First-principles data

With LAK on r2SCAN geometries, we obtain for an O atom (bonded to 3 In and 1 Zn; 3.77 Å from the defect) at interstitial H (charge -1; as H on metal; nearest metals In at 1.9 Å, In at 2.1 Å, In at 2.8 Å, In at 2.8 Å and Zn at 2.9 Å) in reduced-density amorphous InGaZnO4 (ρ = 4.75 g cm⁻³) (remark: such values missed their lab check; a learned potential made the glass; the structure isn't a minimum in HSE06; usually not the lowest form at this charge) a nuclear quadrupole coupling constant C_Q of ¹⁷O of 1.43 MHz.
Calculations on Hf on Si's site in alpha-quartz SiO2 (P3221) (charge 0, atom: Si with 4 O at 1.60 to 1.62 Å, 3.3 Å from the defect) with PBEsol ΔSCF on r2SCAN geometries (remark: such values missed their lab check; the frozen core may make Si's shifts 10 to 20% too large) yield a Si 2p core-level binding energy shift from the defect-free crystal of -0.33 eV.
With DFT-r2SCAN, we obtain for Si on Ta's site in TaC (Fm-3m) a Si Bader charge of 2.50 e, a Si site moment, m(Si) of 0.0 μB, a relaxation volume ΔV_rel of -3.3 Å³ and a nearest Si–C separation of 2.11 Å.
Calculations on the gas-phase reaction Si(OMe)4 + H2S → Si(OMe)3(SH) + MeOH with CCSD(T)//PBE0-D3(BJ) (remark: not checked against measurements; the barrier from the reactants' complex may be much higher) yield a ΔH^‡ at 298 K for one step, referenced to isolated reactants of 131.5 kJ/mol.
Calculations on Ti(N(CH3)2)2Cp adsorbed on Al-terminated Al3Ti(110) with rev-vdW-DF2 yield a minimum bond length from adsorbed-species titanium to surface aluminum of 3.02 Å, a shortest bond from adsorbate Ti to surface Ti of 3.07 Å, a minimum bond length from adsorbed-species nitrogen to surface aluminum of 1.97 Å, a d(Ti–N) in the adsorbate of 2.28 Å, a r_max(C–N), adsorbate-internal bonds of 1.48 Å and a r_max(Ti–C), adsorbate-internal bonds of 2.41 Å.
With DFT-PBEsol, we obtain for Ta_1 on Ru(0001) (remark: the same calculation in r2SCAN+rVV10 missed its lab check on barriers) an activation energy for adatom hopping along the easiest direction of 0.535 eV.
Calculations on the gas-phase DEA reaction SbCl2Br + e⁻ → SbCl2 + Br⁻ with CCSD(T)//ωB97X-D3(BJ) (remark: not checked against measurements) yield a thermochemical threshold at 0 K of -0.49 eV.
Calculations on a Cr atom occupying a Ga lattice site in 3C-GaP with DFT-HSE06 yield a Cr–P nearest-neighbour bond length for charge -2 of 2.37 Å and a displacement of Cr from the lattice site in charge state -2 of 0.04 Å.
With harmonic transition-state theory on rev-vdW-DF2, we obtain for the reaction RhCp(CO)2* → RhCp(CO)* + CO* on Rh(111) (remark: this method missed its lab check on barriers; it probably has a faster way to split) a log10 k_fwd (s⁻¹) at 200 °C of 12.2, a log10 k_fwd (s⁻¹) at 300 °C of 12.3, a log10 k_fwd (s⁻¹) at 400 °C of 12.4, a log10 of the reverse rate coefficient in s⁻¹ per surface site at 300 °C, for unit coverages of the reacting species of 7.1 and a log10 of the probability of reaction per surface impingement from the gas at 300 °C of 0.0.
Calculations on interstitial H atom in the vicinity of the a-HfO2/a-InGa3Zn2O8 interface (depth of 0.9 Å in amorphous InGa3Zn2O8 from interface 1, 1 O neighbor(s) in charge state +1, 1 O neighbor(s) in charge state -1) with HISS (remark: one site in one model; shallow levels aren't counted) yield a most stable charge state over the full EF range of the a-InGa3Zn2O8 bandgap of 1 e.
Calculations on the reaction H2O + Si(OH)3(NHSiF3) → SiF3(NH2) + Si(OH)4 in aqueous solution (1 M in pure H2O, no dissociation, no explicit solvent waters) with DLPNO-CCSD(T)/CBS//B3LYP-D4 plus ωB97M-V/SMD solvation (remark: checked against only a few measurements) yield a G(products) − G(reactants) at 25 °C of -44.0 kJ/mol.
With RPBE at r2SCAN's lattice, we obtain for a vacant Si site complexed with a F atom occupying a C lattice site in 4H-SiC (P63mc) (4H polytype, charge -3, C1 symmetry, atom: the defect's F, with 1 Si as neighbours) an Einstein frequency along the stiffest axis (all other atoms fixed) of 585 cm^-1.
With PBEsol + Boltzmann transport, we obtain for B2 AgMg (remark: the same calculation in r2SCAN missed its lab check) a carrier mean free path of the electrons at 295 K, as the ρλ product over the electron-phonon resistivity of 24.7 nm and a current-weighted electron MFP at 295 K of 26.2 nm.
Calculations on one H2O molecule in organosilicate glass (SiCOH) with two methyl groups to three Si (modelled as Si27C18O45H54) (at one cell's bottleneck, centred 2.19 Å from the nearest atom of the undisturbed glass, closest contact H to H 2.23 Å) with transition-state theory on r2SCAN+rVV10 (remark: not checked against measurements; the glass is a bond-switching model; may hold only below about 10^5 Pa; a lower path may be missing; the top is approximate, as no saddle converged; uncertain by an order of magnitude or more; a real film may be far more permeable) yield a log10 permeability coefficient (mol m⁻¹ s⁻¹ Pa⁻¹) for that cell at 25 °C, dilute gas of -10.4.
Calculations on one H2 molecule in amorphous Al2SiO5 (at one cell's bottleneck, in a ring of 2 Al, 3 Si and 5 O atoms, centred 1.64 Å from the nearest atom of the undisturbed glass, closest contact H to O 2.00 Å, at the transition state) with r2SCAN+rVV10 (remark: a learned potential made the glass) yield a highest harmonic normal-mode frequency of the gas species with the glass network fixed of 4490 cm^-1, a rigid-host harmonic frequency ω of guest mode 2 (in descending order of frequency) of 1040 cm^-1, a 3rd largest harmonic wavenumber of the guest species with the host immobilized of 780 cm^-1, a 4th highest harmonic vibrational wavenumber of the guest in the rigid glass of 470 cm^-1 and a 5th highest harmonic vibrational wavenumber of the guest in the rigid glass of 350 cm^-1.
With transition-state theory on HSE06-D3(BJ)//r2SCAN+rVV10, we obtain for the reaction O-[C5H13O2Si]* + MoO2Cl2 → O-MoO2Cl* + [C5H13O2Si]Cl at a full inhibitor layer of trimethoxy(propyl)silane (bound by Si(nPr)(OMe)3 + H* → SiC5H13O2* + CH4O; 1.6 per nm²), less one molecule per cell, on amorphous Ta2O5 with 4.7×10¹⁴ OH/cm² (1.27 nm² periodic slab, gas held at 10 Pa) (remark: not checked against measurements; an unconfirmed saddle; one patch of a glass that a learned potential made; the slab has a lower form; with estimated vibrations) a log10 of the first-order rate constant for reaction of the adsorbed species, in s⁻¹, at 400 °C of -2.7.
With ωB97X-D3(BJ), we obtain for the gas-phase abstraction Ni(tmeda)Cl2 + H → Ni(tmeda)Cl + HCl (tmeda: tetramethylethylenediamine) a length of the first reactant's nickel–chlorine bond undergoing reaction of 2.21 Å, a Mayer bond order (MBO) of the reactive Ni–Cl bond in the first reactant of 0.83 and a q(Ni) (Hirshfeld, reactant 1) of 0.28 e.
With TASK, we obtain for half-Heusler MgAuSn (F-43m) (remark: not checked against measurements) a G/A (ballistic) across (001) of 0.625 ×10¹⁵ S/m², a G/A (ballistic) across (110) of 0.613 ×10¹⁵ S/m², a G/A (ballistic) across (111) of 0.635 ×10¹⁵ S/m² and an orientation-averaged ballistic conductance per unit area of 0.624 ×10¹⁵ S/m².
Calculations on a free-standing (011) film of 8 cation layers cut from polar orthorhombic (Pca21) Hf0.5Zr0.5O2 (polar axis c, Hf and Zr in alternate planes, at +3% biaxial strain, with 1 × (OH⁻ added on the positive face and H⁺ added on the negative face) per 40 Å² cell) with r2SCAN+rVV10 (remark: not checked against measurements) yield an avg. bond length (cation layer no. 1 from the +P surface) of 2.093 Å, an avg. bond length (cation layer no. 2 from the +P surface) of 2.157 Å, an avg. bond length (cation layer no. 3 from the +P surface) of 2.158 Å, an avg. bond length (cation layer no. 4 from the +P surface) of 2.148 Å, an avg. bond length (cation layer no. 5 from the +P surface) of 2.145 Å and an avg. bond length (cation layer no. 6 from the +P surface) of 2.142 Å.
With DFT-PBEsol, we obtain for Al-doped orthorhombic Pbcn HfO2 with 6.25% of cation sites doped and charge-compensating O vacancies on 1.56% of O sites (no applied stress, one SQS realization with cell contents Hf30Al2O63) (remark: not checked against measurements) a shortest pseudocubic lattice parameter of 4.894 Å, an intermediate axis length of the pseudocubic unit cell of 5.170 Å and a longest pseudocubic lattice parameter of 5.663 Å.
Calculations on gaseous Ga(NH2)2 (name: diamidogallium) with r2SCAN-D4//ωB97X-D3(BJ) (remark: not checked against measurements) yield a vertical ionisation energy (VIE) of 7.92 eV, an adiabatic ionisation energy of 6.74 eV, a VEA of 0.92 eV, an adiabatic EA of 1.35 eV and an anion vertical detachment energy of 1.66 eV.
Calculations on L12 Tl3La (Pm-3m) (r²SCAN geometry) with PBEsol + Boltzmann transport with a constant relaxation time (remark: the same calculation in r2SCAN missed its lab check on Hall coefficients for a constant mean free path; the mean Hall coefficient's sign depends on the scattering that is assumed) yield an ordinary Hall coefficient for ωcτ ≪ 1 at 295 K (RH < 0 for electrons) of -3.29 ×10⁻¹⁰ m³/C.
Calculations on an As substitutional in Cu (Fm-3m) with LAK + defect scattering theory yield a residual resistivity per atomic percent in the dilute limit of 6.53 μΩ cm per at.%.
With B2GP-PLYP-D3(BJ)//ωB97X-D3(BJ), we obtain for the gas-phase dissociative ionization e⁻ + TaClBr3 → TaBr3 + Cl⁺ + 2 e⁻ (remark: not checked against measurements; a ground state's spin is unsure) a thermochemical threshold at 0 K of 17.46 eV.
With PBE0-D3(BJ)/SMD//B3LYP-D4, we obtain for the aqueous cleavage of the Si-Si bond of SiH(OSiH3)2-SiH3 (a cluster model of silicon's native oxide) by HF (3 added explicit waters, c(etchant) = 1 mol/L, along the associative path) (remark: this method missed its lab check) a ΔG of the reactant complex vs. separated reactants (25 °C) of 34.9 kJ/mol, a ΔG(separated reactants → TS1) for Si-F formation with 2 H transfers at 25 °C of 52.5 kJ/mol, a relative Gibbs energy of intermediate 1 (adduct, 25 °C, separated reactants = 0) of 50.5 kJ/mol, a ΔG‡ of TS2 (Si–Si scission, 25 °C) measured from the separated reactants of 90.9 kJ/mol, a ΔG(separated reactants → Int2) at 25 °C, with the bond cleaved and a new substituent on the central atom of 70.4 kJ/mol and a free energy of the product complex with respect to the isolated reactants at 25 °C of -77.9 kJ/mol.
With ωB97M-V//ωB97X-D3(BJ), we obtain for the gas-phase reaction Al(CH3)3 + SiF(OSiH3)3 → Al(CH3)2F + Si(CH3)(OSiH3)3 (second reactant: a molecular model of a fluoride; surface modeled: silica) (remark: not checked against measurements) a ΔrH(298 K) of -54.7 kJ/mol, a ΔG_rxn (100 °C, 1 bar) of -54.5 kJ/mol, a ΔG_rxn (200 °C, 1 bar) of -55.0 kJ/mol, a ΔG_rxn (300 °C, 1 bar) of -55.6 kJ/mol and a ΔG_rxn (400 °C, 1 bar) of -56.2 kJ/mol.
With RPBE+D4, we obtain for Cu substituting for Sc at the coincidence interface of Al3Sc(111) with two sheets of graphene (one solute atom per 0.87 nm², matched at 3:16 surface cells, rotated by 30°, graphene strained by 1.8% and 1.8%) (remark: not checked against measurements; an idealized interface, with no sites tried inside the graphene) a ΔE_seg for the lowest-energy segregation site, bulk Al3Sc substitutional reference (negative = attractive) of -0.34 eV.
With DD-PBE0 on HSE06 geometries, we obtain for As on N's site in beta-Si3N4 (P63/m) (charge +1, spin 1/2, on the N site with 3 Si at a mean 1.73 Å, about C3h symmetry, nucleus: Si with 3 N at 1.70 to 1.71 Å and 1 As at 2.18 Å, 2.18 Å from the atom with the most spin, mean of 3 alike) (remark: this charge is never the stable one; the isotropic part lacks core polarization) an isotropic HFCC of ²⁹Si of 20.3 MHz and an A_dip(²⁹Si) (A∥ = A_iso + 2A_dip) of 1.10 MHz.
With harmonic transition-state theory on rev-vdW-DF2, we obtain for Al(CH3O)Cl2* → AlCl2* + CH3O* on Al-terminated Al3Ta(110) (remark: this method missed its lab check on barriers) a log10 k_fwd (s⁻¹) at 200 °C of 3.1, a log10 k_fwd (s⁻¹) at 300 °C of 4.7, a log10 k_fwd (s⁻¹) at 400 °C of 5.9, a log10 of the reverse rate coefficient in s⁻¹ per surface site at 300 °C, for unit coverages of the reacting species of 11.2 and a log10 of the probability of reaction per surface impingement from the gas at 300 °C of 0.0.
Calculations on the reaction Ti(N(CH3)2)3Cp(NH)* + H* → Ti(N(CH3)2)2Cp(NH)* + HN(CH3)2* on N/Ti-terminated TiN(100) with rev-vdW-DF2 (remark: this method puts whole depositions too far uphill) yield a ΔE_rxn (species adsorbed separately) of -1.99 eV.
With PBEsol (partly with r2SCAN force constants) + T-matrix and Boltzmann transport, we obtain for Ni on Ge's site in zinc-blende GeSi (F-43m) (ordered model, neutral, 1e20 defects/cm³) (remark: the same calculation in r2SCAN missed its lab check; rough, as its electronic state depends on the k-points; the real, disordered material conducts heat much less well; the force constants are rough) a lattice contribution to the thermal conductivity at 200 K of 32.6 W/m-K, a lattice contribution to the thermal conductivity at 400 K of 21.7 W/m-K and a lattice contribution to the thermal conductivity at 600 K of 17.0 W/m-K.
Calculations on an O atom (neighbours Zn at 1.82 Å (which has 4 O), Ga at 1.82 Å (4 O), Zn at 1.94 Å (4 O); 3.88 Å from the defect) at an O vacancy holding one H (charge -1; as H on metal; the missing O was bonded to 1 In, 2 Ga and 1 Zn; nearest metals Ga at 1.7 Å, Ga at 1.7 Å, Zn at 1.9 Å, In at 2.6 Å and Ga at 3.2 Å) in a-In–Ga–Zn–O with cation ratio In:Ga:Zn = 1:3:6 with HSE06 on r2SCAN geometries (remark: such values missed their lab check; a learned potential made the glass; metals trap two of the electrons, and in HSE06 such forms are almost never as stable as charge +1) yield a nuclear quadrupole coupling constant C_Q of ¹⁷O of -5.47 MHz and an asymmetry ηQ of the quadrupole coupling tensor of 0.60.